Q: What does PBE+D3(BJ) give for the (112̄0) InGaSb₂ surface (space group P3m1) (8.9 Å film) (remark: doubtful: it includes the strain energy of another functional's geometry)?
A: The surface energy is 0.52 J/m².

Q: What does MACE-MPA-0+D3(BJ) (machine-learned potential) give for the (112̄0) Cd₂SeTe surface (space group R3m) (6.8 Å film)?
A: The surface energy is 0.38 J/m².

Task: estimate the vdW-DF2 result for the (112̄0) K₂HCl surface (space group R3̄m) (6.4 Å film) (remark: doubtful: it includes the strain energy of another functional's geometry).
Answer: surface energy 0.38 J/m²

Task: estimate the LDA result for the (112̄0) TaMoC₂ surface (space group P6̄m2) (5.9 Å film).
Answer: surface energy 3.50 J/m²

Task: estimate the SevenNet-l3i5 (machine-learned potential) result for the (001) surface of Hf2NbN3 (space group Immm) (9.5 Å film).
Answer: surface energy 2.19 J/m²

When the (110) surface of GaAs (F-43m) is measured, the surface energy is 0.87 J/m² ((110) face, fracture energy, fracture experiments).
Q: What does MACE-MPA-0+D3(BJ) (machine-learned potential) give for the (110) cubic GaAs surface (6.1 Å film)?
A: The surface energy is 0.83 J/m².

Task: estimate the LDA result for the (100) surface of Al2PAs (space group Pmn21) (5.9 Å film) (remark: doubtful: it includes the strain energy of another functional's geometry).
Answer: surface energy 1.04 J/m²

Q: What does r²SCAN give for the (112̄0) Pb₄SnTe₅ surface (space group R3̄m) (9.1 Å film)?
A: The surface energy is 0.26 J/m².

Task: estimate the r2SCAN+rVV10 result for the (100) layered perovskite KLaTiO₄ surface (7.6 Å film).
Answer: surface energy 1.08 J/m²

Q: What does LDA give for the (010) In₂GaN₂As surface (space group Imm2) (5.6 Å film) (remark: doubtful: it includes the strain energy of another functional's geometry)?
A: The surface energy is 1.12 J/m².

Q: What does rSCAN give for the (110) surface of MgTe (space group F-43m) (11.5 Å film) (remark: doubtful: it includes the strain energy of another functional's geometry)?
A: The surface energy is 0.37 J/m².

Task: estimate the WC result for the (112̄0) In₃NPSb surface (space group P3m1) (8.1 Å film) (remark: doubtful: it includes the strain energy of another functional's geometry).
Answer: surface energy 0.35 J/m²

Task: estimate the LDA result for the (101) W₄Mo₃ surface (space group I4/mmm) (9.3 Å film) (remark: doubtful: it includes the strain energy of another functional's geometry).
Answer: surface energy 4.22 J/m²

Task: estimate the PBE+D3(BJ) result for the (112̄0) wurtzite ZnS surface (7.7 Å film) (remark: doubtful: it includes the strain energy of another functional's geometry).
Answer: surface energy 0.69 J/m²

Experimentally, Bi (phase not stated) has a mean surface energy of 0.55 J/m² (523 K).
Q: What does PET-MAD-S 1.6 (machine-learned potential) give for the (0001) rhombohedral Bi surface (7.7 Å film)?
A: The surface energy is 0.16 J/m².

Q: What does PBEsol give for a (001) slab of paracostibite (CoSbS) (11.5 Å film)?
A: The surface energy is 0.88 J/m².

Q: What does PBE give for the (100) MgHg₄Te₅ surface (space group I4̄m2) (4.6 Å film) (remark: doubtful: it includes the strain energy of another functional's geometry)?
A: The surface energy is 0.16 J/m².

Task: estimate the LDA result for the (001) rutile VO₂ surface (7.1 Å film) (remark: doubtful: it includes the strain energy of another functional's geometry).
Answer: surface energy 1.57 J/m²

Task: estimate the LDA result for the (001) Ruddlesden-Popper Ba₂PbO₄ surface (space group I4/mmm) (19.9 Å film) (remark: doubtful: it includes the strain energy of another functional's geometry).
Answer: surface energy 0.84 J/m²

Q: What does PBE give for the (100) surface of GaAl4As5 (space group Imm2) (4.0 Å film) (remark: doubtful: it includes the strain energy of another functional's geometry)?
A: The surface energy is 0.55 J/m².

Task: estimate the PBEsol result for the (001) rock-salt CsCl surface (10.3 Å film).
Answer: surface energy 0.10 J/m²

Task: estimate the PET-MAD-S 1.6 (machine-learned potential) result for the (112̄0) CuInO₂ surface (space group R3m) (5.2 Å film).
Answer: surface energy 0.88 J/m²

Task: estimate the PBEsol result for the (110) Mg₄ZnO₅ surface (space group I4/m) (18.9 Å film).
Answer: surface energy 1.72 J/m²

Task: estimate the PBE result for the (110) PbLi₂Sn surface (space group Fm3̄m) (7.4 Å film).
Answer: surface energy 0.47 J/m²

Task: estimate the PBE result for the (010) surface of Ge2STe (space group Cm) (6.1 Å film).
Answer: surface energy 0.29 J/m²

Task: estimate the WC result for the (112̄0) CuAl surface (space group R3̄m) (8.2 Å film) (remark: doubtful: it includes the strain energy of another functional's geometry).
Answer: surface energy 1.33 J/m²

Task: estimate the PBE result for the (001) clinoenstatite-type MgGeO₃ surface (10.3 Å film).
Answer: surface energy 1.16 J/m²

Task: estimate the LDA result for the (112̄0) CoPtSi₄ surface (space group R3̄m) (7.8 Å film) (remark: doubtful: it includes the strain energy of another functional's geometry).
Answer: surface energy 1.74 J/m²

Q: What does RPBE give for the (010) surface of SnGeN2 (space group Ima2) (7.8 Å film) (remark: doubtful: it includes the strain energy of another functional's geometry)?
A: The surface energy is 0.82 J/m².

Q: What does PW91 give for the (110) TaVC₂ surface (space group P4/mmm) (6.5 Å film) (remark: doubtful: it includes the strain energy of another functional's geometry)?
A: The surface energy is 1.45 J/m².

Task: estimate the PBE result for the (101̄0) TiSe surface (space group P6₃/mmc) (11.6 Å film) (remark: doubtful: it includes the strain energy of another functional's geometry).
Answer: surface energy 0.82 J/m²

Measurements on Ta (bcc, Im-3m) find a mean surface energy of 2.8 J/m².
Q: What does EAM (force field) give for the (110) body-centered cubic Ta surface (20.9 Å film)?
A: The surface energy is 1.76 J/m².